With DFT (r2SCAN), we obtain for CdAsP (I212121) a hole mass (along a) of 0.38 m_e, a hole mass (along c) of 0.73 m_e and a hole mass (along b) of 0.81 m_e.